First-principles data

Zr2Pd2AlBi in I-42d
functional: DFT-r2SCAN
remark: without LO-TO splitting
highest zone-center phonon: 291 cm⁻¹

Ag2ZnF4 in Pbam
functional: DFT-r2SCAN
remark: without LO-TO splitting
highest zone-center phonon: 430 cm⁻¹